Calculated properties

Q: What does DFT-HSE06 give for As3Be3LiNa2 [C2, No. 5]?
A: The calculated band gap is 1.44 eV.